Q: What does r²SCAN give for amorphous InGaZnO4 (quenching rate = 3 K/ps) with one O atom replaced by N (average over sites) (remark: a learned potential made the glass; not checked against measurements, and a related check on crystals missed; a single hole may be bound too weakly)?
A: The Ec − ε(+/0) is 0.87 eV, the Ec − ε(0/−) is 0.63 eV, the ε(+/0) − Ev is 0.60 eV and the ε(0/−) − Ev is 0.84 eV.